tetragonal RhTi by r2SCAN+rVV10 -> Ti spin moment 0.26 μB